DFT results

Formula	Symmetry	System	measured	Method	Result
SmCo3B2	P6/mmm	-1.2% uniaxial strain along [0001]	unstrained SmCo3B2 (P6/mmm): a = 5.11 Å (298 K)	GGA-PBEsol	length of lattice vector a 5.074 Å; unit-cell edge length c 2.857 Å; ρ 9.092 g/cc; mean NN distance 2.181 Å; smallest first-neighbour distance of samarium 2.857 Å; longest center-to-vertex distance in the Sm coordination polyhedron 2.930 Å
Pb2NbTaO6	P4/mmm	at 8 GPa	-	r²SCAN	length of lattice vector a 4.008 Å; unit-cell edge length c 8.025 Å; ρ 10.10 g/cc; mean NN distance 2.156 Å; smallest first-neighbour distance of oxygen 1.982 Å; longest center-to-vertex distance in the O coordination polyhedron 2.031 Å
bcc Ar	Im-3m	at 4 GPa	Ar (solid, Fm-3m) at ambient pressure: density = 1636 kg/m³ (solid)	HSE06+D3	length of lattice vector a 3.805 Å; ρ 2.408 g/cc; mean NN distance 3.295 Å; smallest first-neighbour distance of argon 3.295 Å; longest center-to-vertex distance in the Ar coordination polyhedron 3.295 Å; (V − V0)/V0 -35.67 %
Sc3Cd2In	P4/mmm	-	-	r²SCAN	length of lattice vector a 3.530 Å; unit-cell edge length c 10.62 Å; ρ 5.955 g/cc; mean NN distance 3.053 Å; smallest first-neighbour distance of cadmium 3.039 Å; longest center-to-vertex distance in the Cd coordination polyhedron 3.060 Å